Calculated properties

We ran r²SCAN on MgBeTe2 [I-42d] and found that its enthalpy of formation is -0.7 eV per atom.

When Sc_{i} in Gd2W4O15 [P21/c] is calculated with r²SCAN, the partial atomic volume of a single added Sc atom is 19.2 Å³ and the change in total magnetic moment of the cell on adding one Sc atom is 1 μB.